At the DD-PBE0 on HSE06 geometries level, Cl on O's site next to La on Al's site in alpha-Al2O3 [R-3c] (charge 0, spin 1/2, about C1 symmetry, nucleus: O with 4 Al at 1.86 to 2.09 Å and 1 La at 2.81 Å, 2.81 Å from the atom with the most spin) (remark: this charge is never the stable one) shows an isotropic ¹⁷O hyperfine constant A_iso of -65.4 MHz, a ¹⁷O dipolar hyperfine coupling T (A∥ = a_iso + 2T) of -4.03 MHz, an eQV_zz/h at the ¹⁷O nucleus of 1.51 MHz and a ∫(ρ↑ − ρ↓) dV over the atom's Voronoi cell of 0.050 electrons.
At the PBEsol on HSE06 geometries level, a N_{O}-Li_{i} pair in monoclinic hafnium(IV) oxide (charge +1, spin 1/2, on the O site with 3 Hf at a mean 2.08 Å, about C1 symmetry, nucleus: O with 3 Hf at 2.05 to 2.14 Å, 2.81 Å from the atom with the most spin) (remark: this charge is never the stable one) shows an isotropic ¹⁷O hyperfine constant A_iso of -7.37 MHz, a ¹⁷O dipolar hyperfine coupling T (A∥ = a_iso + 2T) of -7.53 MHz, an eQV_zz/h at the ¹⁷O nucleus of 0.69 MHz and a ∫(ρ↑ − ρ↓) dV over the atom's Voronoi cell of 0.048 electrons.
According to r2SCAN on HSE06 geometries, the point defect W_{Zr} in m-zirconium(IV) oxide (charge +1, spin 1/2, about C1 symmetry, nucleus: O with 1 W at 1.95 Å and 2 Zr at 2.13 to 2.24 Å, 1.95 Å from the atom with the most spin) (remark: in a test radical the isotropic part was over 25% off the all-electron value) has an isotropic ¹⁷O hyperfine constant A_iso of -2.47 MHz and a ¹⁷O dipolar hyperfine coupling T (A∥ = a_iso + 2T) of -4.89 MHz.